DFT results

formula; symmetry; system; lab value; theory; remark; result
In4SSe2; Pnnm; temperature: 300, bands: hse06, carriers: electrons, doping: 19; -; r²SCAN's bands fitted to HSE06's (with spin-orbit coupling); -; band gap of the bands used, in HSE06 with spin-orbit coupling 0.61 eV
Na2In2Sb7As; P21/m; temperature: 600, bands: hse06, carriers: electrons, doping: 19; -; strained cells' levels (r²SCAN, without spin-orbit coupling); -; electrons' deformation potential 3.1 eV
TaC; R-3m; (01-18) surface; TaC (Fm-3m): work function 3.93 eV (298 K); r2SCAN meta-GGA; -; work function 3.65 eV
ZnBe3Se4; Pmm2; carriers: holes; -; PBEsol, with HSE06's band energies; -; "hole mobility from full matrix elements, along the best axis 220 cm²/(V s); weighted hole mobility, the mobility times the density-of-states mass to the power 3/2 62 cm²/(V s); momentum relaxation time of holes 41 fs; size of the Seebeck coefficient with 10¹⁸ holes per cm³, by that model 400 μV/K; acoustic phonons' share of the holes' resistance, to the nearest 5% 10 %; holes' density-of-states mass on HSE06's bands 0.62 mₑ"
Bi3Pb4(611) slab; I-43d; -; -; r²SCAN+rVV10; -; surface energy 0.48 J/m²
B2 AgMg(111) slab; Pm-3m; -; -; r2SCAN meta-GGA; -; work function 3.78 eV
boron monoselenide (BSe); R-3m; -; -; optB86b-vdW; -; formation energy -0.17 eV per atom
MgTiB4; Pmmm; (021) surface; -; r2SCAN meta-GGA; -; work function 4.04 eV
BC2F13OSe; P1; gap: G0W0; -; derived from HSE06, and from the Bethe-Salpeter equation (on r²SCAN's bands, from G0W0's gap), with any spin-orbit correction; -; photon energy of the first bright exciton, with its try's spin-orbit shift 7.23 eV
Be12Co3La2Nb; P6/mmm; -; -; r2SCAN meta-GGA; -; "density 5.16 g/cm³; energy above competing phases 95 meV/atom; cohesive energy 4.22 eV/atom; states at Fermi level 0.21 per eV per atom"
LaMgPt(11-20) slab; P-62m; alternative termination; -; r2SCAN meta-GGA; -; surface energy 0.99 J/m²
CaGeN2; P4_12_12; -; -; r2SCAN meta-GGA; -; "hydrostatic piezoelectric coefficient 0.0 pC/N; largest piezoelectric shear coefficient 1.9 pC/N; largest coupling of a shear thickness vibration 0.1 %; sensing figure of a clamped film 1.5 GV/m"
OsSn2; Cmce; -; -; r²SCANh; -; formation energy 0.17 eV per atom
zinc sulfide (ZnS); P6_3mc; -; -; a photodiode's simulation (drift-diffusion, with HSE06's gap and AMSET on r²SCAN's bands); for evenly absorbed light, since the calculation absorbs none; saturation current density 4627.7 A/cm²
hafnium sulfate (Hf(SO4)2); P-3m1; -; -; HSE06 with spin-orbit coupling where it matters, averaged at 300 K, over all directions; -; mean hole mass in HSE06 8.34 mₑ
Mo3Se4Te2; Cm; -; -; r²SCAN+rVV10; -; formation energy -0.59 eV per atom